| formula | symmetry | system | theory | result |
|---|---|---|---|---|
| NpPd3 | Pm-3m, cubic | neutral Pd_{i} defect, supercell size: 32 atoms | r²SCAN | density of states N(E) averaged over approximately E_F ± 0.4 eV 0.852 states/eV per atom; total spin magnetic moment of the cell 0.000 μB; maximum local spin moment 3.698 μB |
| ZnC | P6_3/mmc, hexagonal | Ga_{Zn} defect, dopant: Ga, 6.25% | rVV10 | density of states N(E) averaged over approximately E_F ± 0.4 eV 0.162 states/eV per atom |